First-principles data

When IrPtSn4 in P4/mmm (+0.8% biaxial strain in the (001) plane) is calculated with PBEsol, the cell volume per atom is 21.9 Å3/atom. When Hf2Al in P63/mmc (same cell size and shape as Nb2Al) is calculated with TPSS, the D(E) averaged from about 0.2 eV below to about 0.2 eV above EF is 0.765 states/eV per atom. When Ta2VC2Si in I4mm is calculated with optB86b-vdW, the computed energy gap is 0.00 eV. When MnPbO3 in R-3 is calculated with MACE-MPA-0 (machine-learned potential) (remark: without LO-TO splitting), the highest optical phonon frequency at Γ is 609 cm^-1.